According to BEEF-vdW on rev-vdW-DF2 geometries, an ordered monolayer of the sulfonic acid C12H26O3S (R-SO3H → RSO3* + H*, R = dodecyl, H* on a surface anion) on unpassivated (110) face of rutile-structured SnO₂ (surface density 3.11 molecules per nm², 2 in each cell) (remark: this kind of calculation missed its lab check; sensitive to the slab's thickness; such changes were mostly too negative) has a WF shift vs. uncoated substrate (flat-band vacuum-level step) of -1.42 eV.

According to PBEsol ΔSCF on r²SCAN+rVV10 geometries, an O atom (in H5O3Si2; bonded to 2 O) of the adsorbed product of the step O-SiH2(SiH3)* + O3 → O-SiH(SiH3)(OOOH)* (earlier: Si3H8 binds at O-H and loses SiH3 as SiH4) on SiO₂(101) (α-cristobalite, single SiOH: 4.9 nm⁻²) (areal coverage of 0.61 per square nanometer) (remark: its lab check passed, but had no case like this; the product may have lower forms; less sure, as electrons probably drifted into a level that the hole pulls down) has an O 1s binding energy (referenced to the vacuum level of the adsorbate-free surface, calibrated to one measured line) of 540.41 eV and an O 1s binding energy shift relative to the substrate peak of 2.47 eV.

At the r²SCAN+rVV10 level, antipolar orthorhombic (Pbca) ZrO2 with La on 6.25% of the cation sites and Nb on 6.25% of the cation sites (clamped to the polar phase's (001) plane at -2% biaxial strain, in its own lowest orientation, one quasi-random Zr28La2Nb2O64 cell) (remark: not checked against measurements) shows a smallest pseudocubic lattice constant of 4.995 Å, an intermediate pseudocubic lattice parameter of 5.187 Å and a maximum pseudocubic lattice parameter of 5.283 Å.

According to HSE06, a substitutional S atom neighboring a substitutional Ge atom (SSi–GeSi) in Si (charge +1, spin 1/2, about C3v symmetry, nucleus: Ge with 3 Si at 2.36 Å, part of the defect and with the most spin) (remark: the isotropic part lacks core polarization) has a ⁷³Ge isotropic HF parameter a of -51.3 MHz and a ⁷³Ge anisotropic hf coupling A_aniso (A∥ = A_iso + 2A_aniso) of -18.4 MHz.